Calculated properties

Crystal; Symmetry; System; Method; Remark; Result
Ir4Rh (110) surface; I4/m; film 4.3 angstroms in thickness; r2SCAN+SOC; doubtful: it includes the strain energy of another functional's geometry; surface energy 3.33 J/m²
cubic ScF3; -; bromine at the fluorine position, site fraction 1/24; HSE; -; "computed largest eigenvalue gap in the neighborhood of the Fermi level 5.898 eV; computed ε(lowest unoccupied) − ε(highest occupied) 5.898 eV"
CaCo4In6; I-42m; -; GGA-PBEsol; -; "S-wave velocity of the polycrystalline material 2.211 km/s; Debye temperature from elastic constants 276.4 K"
YbPd2; Fd-3m; -; SevenNet-l3i5 (machine-learned potential); -; "Voigt-Reuss-Hill Poisson ratio ν_VRH 0.366; longitudinal wave speed cL in a polycrystal 3.642 km/s; S-wave velocity of the polycrystalline material 1.676 km/s; Debye temperature from elastic constants 211.4 K"
Zr4AuAs; P4/mcc; scandium at the zirconium position, site fraction 1/16; GGA-PBEsol; -; ΔE_sub 0.06 eV
AuCu2 (110) surface; I4/mmm; film 4.3 angstroms in thickness; GGA-PBEsol; -; surface energy 1.34 J/m²
PdHg; P213; -; r²SCAN; -; electronic DOS in a window of about ±0.2 eV centered on the Fermi energy 0.387 states/eV per atom
AuAsS4; P-1; neutral Au-on-S antisite (site 3 of 4), 36-atom cell, from the pure elements; rVV10; -; E_f 1.07 eV